r2SCAN+rVV10 gives GeAs2Te4 in R-3m a K of 34 GPa.